Calculated properties

1. La2NiPt (Amm2): r2SCAN width of the hyperbolic region 0.00 eV, mean interband ε″ (800–2500 nm) 20
2. ScZnGaSn (Pmmm): r2SCAN width of the hyperbolic region 0.00 eV, mean interband ε″ (800–2500 nm) 33
3. La6As2P3S (C2/m): r2SCAN+rVV10 width of the hyperbolic region 0.00 eV, mean interband ε″ (800–2500 nm) 1.2
4. SrIrGa (P-6m2): r2SCAN width of the hyperbolic region 0.00 eV, mean interband ε″ (800–2500 nm) 21
5. Au2Zn3Sn2 (P63/mmc): r2SCAN width of the hyperbolic region 0.00 eV, mean interband ε″ (800–2500 nm) 48
6. Sr2Mg6Ag3 (P-62m): r2SCAN width of the hyperbolic region 0.00 eV, mean interband ε″ (800–2500 nm) 35
7. ScHfIrGa (P4mm): r2SCAN width of the hyperbolic region 0.00 eV, mean interband ε″ (800–2500 nm) 30
8. Ba2CaPd4Sn3 (P-4m2): r2SCAN width of the hyperbolic region 0.00 eV, mean interband ε″ (800–2500 nm) 31
9. AgAuAl (P-6m2): r2SCAN width of the hyperbolic region 0.00 eV, mean interband ε″ (800–2500 nm) 34
10. Ca3Zn4Ge2 (C2/m): r2SCAN width of the hyperbolic region 0.00 eV, mean interband ε″ (800–2500 nm) 19
11. BaZn3Al4 (P4/mmm): r2SCAN width of the hyperbolic region 0.00 eV, mean interband ε″ (800–2500 nm) 29
12. Ba2Zn3 (Immm): r2SCAN width of the hyperbolic region 0.00 eV, mean interband ε″ (800–2500 nm) 32
13. EuMgPb2 (P4/mmm): r2SCAN width of the hyperbolic region 0.00 eV, mean interband ε″ (800–2500 nm) 58
14. SrCa2PdPt6B2 (R-3m): r2SCAN width of the hyperbolic region 0.00 eV, mean interband ε″ (800–2500 nm) 43
15. KThPt2Sb2 (P-3m1): r2SCAN+rVV10 width of the hyperbolic region 0.41 eV, mean interband ε″ (800–2500 nm) 14
16. La3Y2In3 (Immm): r2SCAN width of the hyperbolic region 0.00 eV, mean interband ε″ (800–2500 nm) 33